Computed values

At the GGA-PBE level, Co4Ga4Nd3 in I-43m, No. 217 shows an average volume per atom of 18.5 Å3/atom.